Simulation summary

1. Ti2RuAl2 in R3m: SevenNet-0 (machine-learned potential) stiffness matrix element C44 13.38 GPa, isotropic Poisson ratio (VRH) 0.430, polycrystalline P-wave velocity 5.340 km s⁻¹, speed of sound (shear waves, polycrystal) 1.875 km s⁻¹, Debye temperature Θ_D from the average sound velocity 252.2 K
2. LaNiSnGe2 in I4mm: WC density of states within about 0.2 eV of the Fermi energy 0.275 states/eV per atom
3. Sr4CaZn in P4/mmm: PET-OMAD-S (machine-learned potential) (remark: without LO-TO splitting) highest optical phonon frequency at Γ 129 cm^-1
4. CaGaAlSe2TeS in P1: optB88-vdW computed electronic band gap 2.17 eV
5. Au2CdSiSe3Te in Cm: r²SCAN effective mass of electrons 0.14 m₀
6. Pb3AsClBr2 in P4/mmm: r²SCAN (remark: doubtful: differences from other cells or methods may come from unequal k-meshes, smearings or other settings) B_0 38 GPa
7. Sc4ZrAg in P4/mmm: HSE atomic volume 23.5 Å³ per atom
8. NaMgYI6 in P312, on the lattice of NaMgBiI6: GGA-PBEsol effective mass of electrons 0.61 m₀
9. AlB4Sb3As2 in R3m: GGA-PBEsol atomic volume 17.7 Å³ per atom
10. ordered ScAs0.5Sb0.5 in R-3m, (10-10) biaxial strain, ε = +0.75%: GGA-PBEsol atomic volume 22.3 Å³ per atom
11. Ag2GeSTe2 in Cmc21, +1.6% axial strain along [100] at fixed cross-section: r²SCAN average nearest-neighbor distance ⟨d_NN⟩ 2.482 Å, shortest Ag–neighbor distance in the first coordination shell 2.564 Å, longest Ag bond length in the first coordination shell 2.907 Å
12. VRuCoPd in Pmmm: DFT-LDA density of states within about 0.2 eV of the Fermi energy 0.875 states/eV per atom, average band velocity magnitude at E_F 3.239 10⁵ m/s
13. TiMo3SSe7 in Pm: rev-vdW-DF2 atomic volume 20.4 Å³ per atom
14. RbYIn2Br6 in R3, (10-10) biaxial strain, ε = -1.6%: HSE atomic volume 40.6 Å³ per atom
15. Ca2Ag2Bi2Se3S3 in Pm: r²SCAN atomic volume 26.0 Å³ per atom
16. Si2HCl5 in P21/c, at 1 GPa: r2SCAN+D3(BJ) hole effective mass (harmonic mean over directions) 2.473 m₀